Simulation summary

hexagonal Rb2ThF6 (space group P-62m, No. 189) by r²SCAN+rVV10 (remark: without LO-TO splitting) => highest phonon wavenumber at q = 0 (without LO–TO splitting) 447 1/cm
monoclinic Zr5Ti9S28 (space group P2/m, No. 10) by r²SCAN+rVV10 (remark: without LO-TO splitting) => highest phonon wavenumber at q = 0 (without LO–TO splitting) 374 1/cm
rhombohedral NaDyTi2O6 (space group R3, No. 146) by DFT (r2SCAN) (remark: without LO-TO splitting) => highest phonon wavenumber at q = 0 (without LO–TO splitting) 825 1/cm
cubic KBaSb (space group F-43m, No. 216) by DFT (r2SCAN) (remark: without LO-TO splitting) => highest phonon wavenumber at q = 0 (without LO–TO splitting) 118 1/cm